Calculations on Al6N5As [R32] with r²SCAN+rVV10 yield an effective mass of electrons of 0.18 m_0.